{"formula": "(110) slab in vacuum with 10 cation layers cleaved from bulk rock-salt GaN (space group Fm-3m)", "case": "cell: 2×2, cell area: 50 Å², H2O uptake: 5 per face per cell", "xc": "r2SCAN on r2SCAN+rVV10 geometries", "remark": "the same calculation in r2SCAN+rVV10 missed its lab check; the bare film is only metastable", "E_ads per H2O on the clean slab (negative if exothermic) [eV]": -2.845}
{"formula": "Pt_Ti defect 5.1 Å beneath the Si/Ti-terminated (0001) surface of Ti5Si3", "xc": "RPBE on rescaled rev-vdW-DF2 geometries", "remark": "the same calculation in rev-vdW-DF2 missed its lab check on pure metals", "reaction energy ΔE for host + Pt(s) → Pt-substituted host + Ti(s) [eV]": 0.33}
{"formula": "H-covered Ge(001)-2×1", "case": "reaction SnH4(g) + H* → SnH3* + H2(g) (exchange with a surface group; the two bonds swap partners) at a surface Ge atom, 2.56 nm² cell", "xc": "HSE06-D3(BJ)//r2SCAN+rVV10", "remark": "not checked against measurements", "adsorption energy before reaction, E(adsorbed) − E(separated) [eV]": -0.39, "reaction energy with both reactants and products at infinite separation [eV]": -0.78, "energy of the adsorbed products relative to the separated reactants, before desorption [eV]": -0.81, "product desorption energy [eV]": 0.03}
{"formula": "amorphous InGaZnO4 of low density (4.75 g/cm³)", "case": "In atom (neighbours O at 2.02, 2.11, 2.16 and 2.30 Å; H at 2.37 Å; nearest metal Zn at 2.80 Å; 2.32 Å from the defect) at an O vacancy holding one H (charge 0; as H on metal; the missing O was bonded to 3 In; nearest metals In at 2.2 Å, In at 2.3 Å, In at 2.4 Å, Zn at 3.2 Å and In at 3.7 Å)", "xc": "LAK on r2SCAN geometries", "remark": "a learned potential made the glass; it may ionize in a larger cell; this form is never the stable one in HSE06", "s contribution to the local spin moment in the PAW sphere [electrons]": 0.012, "on-site p spin magnetisation within the PAW radius [electrons]": 0.023, "d-orbital spin population in the atom's PAW sphere [electrons]": 0.015}
{"formula": "a-SiO2 at a surface coverage of 4.1 OH/nm²", "case": "reaction (O)2Sn(NMe2)2* + H2O → (O)2Sn(NMe2)(OH)* + HNMe2 (co-reactant's ligand exchange; following O-H* + Sn(NMe2)4 → O-Sn(NMe2)3* + HNMe2 and then O-H* + O-Sn(NMe2)3* → (O)2Sn(NMe2)2* + HNMe2; the grafted Sn is bonded to two O of the surface), slab area 1.45 nm² per cell", "xc": "transition-state theory on rev-vdW-DF2//r2SCAN+rVV10", "remark": "r2SCAN+rVV10 missed its lab check on barriers; one patch of a glass that a learned potential made; the products lie above the transition state", "log_10 r for barrier crossing from the gas phase (r in s⁻¹ per unoccupied site, p = 1 Torr, T = 100 °C)": 4.7, "log_10 r for barrier crossing from the gas phase (r in s⁻¹ per unoccupied site, p = 1 Torr, T = 200 °C)": 4.0, "log_10 r for barrier crossing from the gas phase (r in s⁻¹ per unoccupied site, p = 1 Torr, T = 300 °C)": 3.6, "log_10 r for barrier crossing from the gas phase (r in s⁻¹ per unoccupied site, p = 1 Torr, T = 400 °C)": 3.3, "log10 surface reaction rate constant (s⁻¹, from the adsorbed state, 100 °C)": 8.2, "log10 surface reaction rate constant (s⁻¹, from the adsorbed state, 200 °C)": 9.1}
{"formula": "freestanding (101)-oriented tetragonal Hf0.5Zr0.5O2 (P42/nmc) thin film with a thickness of 6 cation layers", "case": "indexed to a 3.6 × 3.6 × 5.2 Å unit cell, Hf and Zr on alternate planes, unpassivated slab, 1 Mg in place of Hf and 1 missing O per 45 Å² in-plane cell, dopants in the innermost layers", "xc": "r2SCAN+rVV10", "remark": "not checked against measurements; includes the doped film's leaving its phase; the k-mesh can miss a band edge", "ionization energy of the surface with the higher vacuum level [eV]": 6.69, "ionisation potential referenced to the lower of the two faces' vacuum levels [eV]": 6.62, "EEA on the high-vacuum-level side of the film [eV]": 2.61, "E_vac − E_CBM on the side where the vacuum level is lower [eV]": 2.54, "theoretical Eg (counting any surface states) [eV]": 4.08}
{"formula": "gas-phase protolysis Hf(N(CH3)2)3Cp + CH3OH → Hf(N(CH3)2)2(CH3O)Cp + HN(CH3)2", "xc": "r2SCAN-D4//ωB97X-D3(BJ)", "remark": "the same calculation in ωB97M-V missed its lab check on activation energies; a lower saddle may exist", "enthalpic barrier at 298 K from infinitely separated reactants along the singlet reaction path [kJ mol⁻¹]": -27.7}
{"formula": "gaseous Si(OH)(OtBu)", "case": "name: (tert-butoxo)(hydroxo)silicon", "xc": "binary-encounter-Bethe (BEB) theory on G0W0 levels//ωB97X-D3(BJ)", "remark": "this method missed its lab check", "maximum total electron-impact ionization cross section [Å²]": 18.4}
{"formula": "non-crystalline In-Ga oxide of metal composition In:Ga = 1:5", "case": "O atom (bonded to 4 Ga; 3.25 Å from the defect) at an O vacancy holding two H (charge +2; as one H on metal and a hydroxyl; the missing O was bonded to 1 In and 2 Ga; nearest metals Ga at 1.8 Å, Ga at 1.9 Å, In at 2.3 Å, Ga at 3.1 Å and Ga at 3.3 Å)", "xc": "r²SCAN", "remark": "such values missed their lab check; a learned potential made the glass", "oxygen-17 quadrupolar coupling C_Q [MHz]": -3.07, "asymmetry parameter of the nuclear quadrupole interaction": 0.34}
{"formula": "one Pd-for-Si substitution 2.5 Å deep in tetragonal WSi2(112) with Si termination", "xc": "rev-vdW-DF2", "remark": "this method missed its lab check on pure metals", "reaction energy ΔE for host + Pd(s) → Pd-substituted host + Si(s) [eV]": 1.56, "segregation energy E_seg with respect to the same type of site at a depth of 4.4 Å (negative if this site is favoured) [eV]": -0.37}
{"formula": "short-circuited Ir/PbZr0.5Ti0.5O3/Ir heterostructure (tetragonal P4mm film, all layers (001)-oriented)", "case": "16 cation planes thick, ending in (Zr,Ti)O2 below and PbO above, ordered alloy, fcc Ir strained to fit the film, abrupt single-domain model, polarized away from the top interface", "xc": "r2SCAN+rVV10", "remark": "not checked against measurements; a band edge is near the Fermi level in r2SCAN+rVV10, so carriers may spill into the film", "ratio of the out-of-plane polarization in the middle of the film to that of the bulk [%]": 88}
{"formula": "amorphous In-Ga oxide (In:Ga = 2:1)", "case": "In atom (with a share of the trapped electrons; neighbours O at 2.09, 2.14, 2.22 and 2.40 Å; nearest metal In at 2.76 Å; 2.55 Å from the defect) at interstitial H (charge -1; as a hydroxyl; nearest metals Ga at 2.5 Å, In at 2.5 Å, In at 2.9 Å, In at 2.9 Å and Ga at 2.9 Å)", "xc": "r²SCAN", "remark": "a learned potential made the glass; metals trap two of the electrons, and in HSE06 such forms are almost never as stable as charge +1; includes a lasting rearrangement of the glass", "Δns in the atomic sphere relative to the same atom without the defect": 0.10}
{"formula": "amorphous HfSiO4", "case": "reaction Hf-O + H2S → Hf-SH + H-O of one molecule with one Hf-O bond, at one 1.97 Å bond picked for a low product, with the attacked Hf bonded to 6 O, and the leaving O to 2 Hf at an angle of 107° to the bond, in the product", "xc": "r2SCAN+rVV10", "remark": "a learned potential made the glass; other bonds change too; the attacked bond doesn't fully break", "Hf–O distance for the scissile bond (attacked to departing atom) [Å]": 2.12, "Hf–S_mol distance at the attacked Hf [Å]": 2.95, "separation between the incoming molecule's S and the transferred H [Å]": 4.07, "leaving O–transferred H separation [Å]": 0.97}
{"formula": "β-Si3N4(0001) with 6.0 NH2 and 6.0 NH per nm²", "case": "N atom (in a molecule with no bond to the surface; bonded to 2 C and Ta; one of 3 alike) of intact adsorbed Ta(NtBu)(NEt2)3, coverage 0.67 per nm²", "xc": "r2SCAN ΔSCF on r2SCAN+rVV10 geometries", "remark": "not checked against measurements", "shift in N 1s binding energy relative to N bonded to 2 C and Ta in gaseous TBTDET [eV]": -0.77, "initial-state part of the N 1s shift (relative to N bonded to 2 C and Ta in gaseous Ta(NtBu)(NEt2)3) [eV]": -0.01, "final-state (screening) part of the N 1s shift (relative to N bonded to 2 C and Ta in gaseous Ta(NtBu)(NEt2)3) [eV]": -0.76}
{"formula": "Al1 In1 P2", "sg": "P-4m2", "case": "Ge(Al) center", "xc": "HSE06", "remark": "a charge may not be stable; this method missed its lab check on levels", "photoluminescence linewidth at room temperature for recombination of a valence-band hole with the defect in charge state 0 [eV]": 0.30}
{"formula": "amorphous SiOCN with 11% H (modelled as Si40O40N18C10H14)", "case": "reaction Si-N + CH3OH → Si-OCH3 + H-N of one molecule with one Si-N bond, at one 1.74 Å bond picked for a low transition state, with the attacked Si bonded to 1 O and 3 N, and the leaving N to 3 Si at angles of 110° and 115° to the bond", "xc": "rev-vdW-DF2 on r2SCAN+rVV10 geometries", "remark": "not checked against measurements; the glass is a bond-switching model", "pre-reactive complex energy relative to the separated reactants (free molecule and empty glass) [eV]": -0.75}
{"formula": "reaction Ti(CH3)Cl3* → Ti(CH2)Cl3* + H* on Al-terminated γ-TiAl(110) precovered with 6.6 C2H5 per nm²", "case": "cell cross-section 1.37 nm^2", "xc": "RPBE//rev-vdW-DF2", "remark": "the surface itself rearranges; the layer rearranges into a higher form than its reference, and a lower one may exist; may include a further rebuilding of the surface", "Ea,app (from the gas-phase reactant) [eV]": 3.93}
{"formula": "TiTaN2", "sg": "I41/amd", "case": "interstitial V, an ordered alloy", "xc": "PBEsol on r2SCAN geometries", "remark": "not checked against measurements", "solution energy of V relative to bulk V [eV]": 6.72}
{"formula": "amorphous In-Ga-Zn oxide (In:Ga:Zn = 1:3:2)", "case": "O atom (bonded to 1 In, 2 Ga and 1 Zn; 2.70 Å from the defect) at interstitial H (charge -1; as a hydroxyl; nearest metals Zn at 2.4 Å, Ga at 2.4 Å, In at 2.7 Å, Zn at 2.8 Å and Zn at 2.8 Å)", "xc": "LAK on r2SCAN geometries", "remark": "such values missed their lab check; a learned potential made the glass; metals trap two of the electrons, and in HSE06 such forms are almost never as stable as charge +1; the sign means little, as η is near 1", "oxygen-17 quadrupolar coupling C_Q [MHz]": 2.42}
{"formula": "gaseous PtHMe3", "case": "name: hydridotrimethylplatinum", "xc": "binary-encounter-Bethe (BEB) theory on G0W0 levels//ωB97X-D3(BJ)", "remark": "not checked against measurements", "electron collisional ionisation rate coefficient in a Maxwellian plasma with kT_e = 2 eV [m³/s]": 7e-16, "electron collisional ionisation rate coefficient in a Maxwellian plasma with kT_e = 3 eV [m³/s]": 4.9e-15, "electron collisional ionisation rate coefficient in a Maxwellian plasma with kT_e = 5 eV [m³/s]": 2.9e-14, "electron collisional ionisation rate coefficient in a Maxwellian plasma with kT_e = 10 eV [m³/s]": 1.4e-13}
{"formula": "reaction Ti(CH3)2Cp2* → Ti(CH2)(CH3)Cp2* + H* on Si-terminated C54-TiSi2(111) precovered with 3.9 N(CH3)2 per nm²", "case": "cell cross-section 1.82 nm^2", "xc": "harmonic transition-state theory on optB88-vdW//rev-vdW-DF2", "remark": "the same calculation in rev-vdW-DF2 missed its lab check on clean surfaces' barriers; the barrier may be too high, as the path starts above the reactants' lowest state; the layer rearranges into a higher form than its reference, and a lower one may exist; the search may have missed a lower arrangement of the layer; only an estimate, as no saddle converged; may be too fast, as any rise to the separated fragments isn't counted", "log₁₀ of the forward rate constant kf (s⁻¹) at 200 °C": -11.1, "log₁₀ of the forward rate constant kf (s⁻¹) at 300 °C": -7.2, "log₁₀ of the forward rate constant kf (s⁻¹) at 400 °C": -4.5, "log10(reaction probability per collision from the gas) at 300 °C, site blocking by the layer ignored": -18.4}
{"formula": "reaction HfCp2Cl2* + SiI3* → HfCp2Cl* + SiClI3* on Si-terminated HfSi(210) (axes b < c < a)", "xc": "harmonic transition-state theory on r2SCAN+rVV10//rev-vdW-DF2", "remark": "the same calculation in rev-vdW-DF2 missed its lab check on barriers; an adsorbate has partly split; only an estimate, as no saddle converged", "common logarithm of the rate constant of the forward reaction in s⁻¹ per site, at 200 °C and unit coverages": -5.5, "common logarithm of the rate constant of the forward reaction in s⁻¹ per site, at 300 °C and unit coverages": -2.3, "common logarithm of the rate constant of the forward reaction in s⁻¹ per site, at 400 °C and unit coverages": 0.0}
{"formula": "van der Waals heterostructure of monolayer WSe2 on polar monolayer In2S3 (α-In2Se3 structure)", "case": "2×2/√3×√3 interface, twist θ = 30°, polar sheet strained to commensurability, its P away from WSe2, contact on its CN = 6 side", "xc": "HSE06-D3(BJ) on r2SCAN+rVV10 geometries", "remark": "not checked against measurements", "out-of-plane electrostatic potential difference Δφ, vacuum above minus below [V]": -1.538}
{"formula": "O vacancy near the interface of a HfO2 and SiO2 bilayer on Si(110), HfO2 outermost", "case": "0.5 Å into the amorphous SiO2 from interface 1, the upper (110) face of Si against SiO2, total charge 0, reaction: Si-Si + HF → Si-F + H-Si", "xc": "HSE06", "remark": "one path at one site in one model; not checked against measurements", "forward barrier height [eV]": 0.28, "activation energy of the reverse reaction [eV]": 2.53, "energy of reaction (final minus initial state) [eV]": -2.25}